DFT results

- vacuum-separated HfO2 (100) slab containing 8 cation planes and constructed from the tetragonal structure (space group P42/nmc), indices for (a, b, c) = (3.6, 3.6, 5.2) Å, substitutional NH on O sites, 3 per 37 Å² on each side: r2SCAN+rVV10 (remark: not checked against measurements) energy of the crystal that it was cut from relative to the bulk monoclinic (P21/c) phase 127.8 meV per cation
- freestanding (001)-oriented ZrO2 thin film 6 cation layers thick, cut from the ferroelectric orthorhombic Pca2_1 phase, polar axis ∥ c, 1×2 cell (53 Å²), F⁻ added on the (+) face and O→F substitution on the (−) face, 1 each per cell: r2SCAN on r2SCAN+rVV10 geometries (remark: not checked against measurements) energy of the crystal that it was cut from relative to the bulk monoclinic (P21/c) phase 50.0 meV per cation, vacuum level at the polarization's positive face minus that at its negative face 0.45 eV